Computed values

Formula, Symmetry, Case, Theory, Surface energy of the most stable (001) termination in the Ir-rich limit [J/m²]
Ir3Si, I4/mcm, "face: (0 0 1), rich: Ir", r2SCAN, 2.59